{"formula": "monoclinic indium selenide InSe2", "sg": "C2/m", "case": "two-dimensional crystal, 2 ML", "xc": "PET-OMat-S+D3(BJ) (machine-learned potential)", "energy of cleavage [J m⁻²]": 0.4}
{"formula": "monoclinic tantalum molybdenum sulfide TaMo4S10", "sg": "Cm", "case": "two-dimensional crystal, layer number N = 1", "xc": "r2SCAN+D3(BJ)", "energy of cleavage [J m⁻²]": 0.5}
{"formula": "trigonal GeBiTe3", "sg": "P-31m", "case": "two-dimensional crystal, 3 ML", "xc": "rVV10", "energy of cleavage [J m⁻²]": 0.4}
{"formula": "monoclinic zirconium tin selenide ZrSn3Se8", "sg": "P2/m", "case": "two-dimensional crystal, 2 ML", "xc": "HSE06+D3", "energy of cleavage [J m⁻²]": 0.2}
{"formula": "Pt3PdSe8", "sg": "R-3m", "case": "sheet, 2 layers", "xc": "r2SCAN+D3(BJ)", "energy of cleavage [J m⁻²]": 0.4}
{"formula": "Pd5BiSe2", "sg": "I4/mmm", "case": "sheet, 2 layers", "xc": "rVV10", "energy of cleavage [J m⁻²]": 0.6}
{"formula": "monoclinic Bi2STeI2", "sg": "Pm", "case": "two-dimensional crystal, 2 ML", "xc": "HSE06+D3", "energy of cleavage [J m⁻²]": 0.2}
{"formula": "monoclinic Zr3S2Se3Te", "sg": "Cm", "case": "two-dimensional crystal, layer number N = 1", "xc": "rVV10", "energy of cleavage [J m⁻²]": 0.4}
{"formula": "orthorhombic palladium fluoride PdF4", "sg": "Cmce", "case": "two-dimensional crystal, 2 ML", "xc": "r2SCAN+D3(BJ)", "energy of cleavage [J m⁻²]": 0.3}
{"formula": "6H-PbI2", "sg": "P3m1", "case": "two-dimensional crystal, 3 ML", "xc": "MACE-MPA-0+D3(BJ) (machine-learned potential)", "energy of cleavage [J m⁻²]": 0.2}
{"formula": "trigonal titanium hafnium sulfide TiHf2S6", "sg": "P-31m", "case": "two-dimensional crystal, layer number N = 1", "xc": "r2SCAN+rVV10", "energy of cleavage [J m⁻²]": 0.3}
{"formula": "trigonal RhTeBr", "sg": "P3m1", "case": "two-dimensional crystal, layer number N = 1", "xc": "r2SCAN+D3(BJ)", "energy of cleavage [J m⁻²]": 0.3}